First-principles data

ωB97M-V//ωB97X-D3(BJ) gives the removal of OH from gaseous Se(OH)2 to leave Se(OH) (remark: not checked against measurements) a bond dissociation energy at 0 K of 2.84 eV. r2SCAN-D4//ωB97X-D3(BJ) gives the gas-phase dissociation IrBr(CO)3 → IrBr(CO)2 + CO (remark: not checked against measurements) a bond dissociation energy at 0 K of 1.61 eV. CCSD(T)//ωB97X-D3(BJ) gives the removal of NH2 from gaseous WO2(NH2) to leave WO2 (remark: not checked against measurements) a bond dissociation energy at 0 K of 4.55 eV. r2SCAN-D4//ωB97X-D3(BJ) gives the gas-phase dissociation Ru(PhEt)(dmbd) → Ru(PhEt) + dmbd (PhEt: ethylbenzene, dmbd: 2,3-dimethylbutadiene) (remark: not checked against measurements) a bond dissociation energy at 0 K of 3.79 eV. PBE0-D3(BJ)//ωB97X-D3(BJ) predicts that the removal of SH from gaseous In(SH)3 to leave In(SH)2 (remark: not checked against measurements) has a bond dissociation energy at 0 K of 3.00 eV. B2GP-PLYP-D3(BJ)//ωB97X-D3(BJ) predicts that the gas-phase dissociation GeCl3(OPh) → GeCl2(OPh) + Cl (remark: not checked against measurements) has a bond dissociation energy at 0 K of 3.84 eV. PBE0-D3(BJ)//ωB97X-D3(BJ) gives the gas-phase dissociation Ru(chd)(CO)3 → Ru(CO)3 + chd (chd: 1,3-cyclohexadiene) (remark: not checked against measurements) a bond dissociation energy at 0 K of 2.77 eV. CCSD(T)//ωB97X-D3(BJ) predicts that the gas-phase dissociation GeH3(NMe2) → GeH3 + NMe2 (remark: not checked against measurements) has a bond dissociation energy at 0 K of 3.09 eV. PBE0-D3(BJ)//ωB97X-D3(BJ) gives the gas-phase dissociation InH(NMe2) → In(NMe2) + H (remark: not checked against measurements) a bond dissociation energy at 0 K of 1.05 eV. CCSD(T)//ωB97X-D3(BJ) predicts that the gas-phase dissociation Si(NH2)(NMe2) → Si(NMe2) + NH2 (remark: not checked against measurements) has a bond dissociation energy at 0 K of 4.18 eV. B2GP-PLYP-D3(BJ)//ωB97X-D3(BJ) predicts that the Zr(OH)2 + O channel of gas-phase ZrO(OH)2 dissociation (remark: not checked against measurements; a ground state's spin is unsure) has a bond dissociation energy at 0 K of 7.59 eV. CCSD(T)//ωB97X-D3(BJ) predicts that the TeF2 + O channel of gas-phase TeOF2 dissociation (remark: not checked against measurements) has a bond dissociation energy at 0 K of 4.44 eV.